Calculated properties

Mo2AsB (space group P-6m2) by PET-OMAD-S (machine-learned potential) -> polycrystalline shear modulus in the Voigt-Reuss-Hill approximation 139.2 GPa, isotropic Young's modulus in the Voigt–Reuss–Hill (VRH) scheme 345.6 GPa, c11 336.9 GPa, c12 121.6 GPa, c13 159.0 GPa, c33 494.5 GPa
TiSi2C3 (space group I-4m2) by GGA-PBEsol -> polycrystalline shear modulus in the Voigt-Reuss-Hill approximation 81.68 GPa, isotropic Young's modulus in the Voigt–Reuss–Hill (VRH) scheme 215.7 GPa, c11 406.3 GPa, c12 50.33 GPa, c13 139.6 GPa
BaSiF6 (space group R-3m) by GGA-PBEsol -> polycrystalline shear modulus in the Voigt-Reuss-Hill approximation 27.66 GPa, isotropic Young's modulus in the Voigt–Reuss–Hill (VRH) scheme 72.10 GPa, c11 102.4 GPa, c12 42.38 GPa, c13 32.10 GPa
ordered Sc0.75Al0.25N (space group I4/mmm), under biaxial strain of -1% in the (001) plane by GGA-PBEsol -> polycrystalline shear modulus in the Voigt-Reuss-Hill approximation 172.9 GPa, isotropic Young's modulus in the Voigt–Reuss–Hill (VRH) scheme 415.5 GPa, c11 458.6 GPa, c12 122.2 GPa, c13 128.0 GPa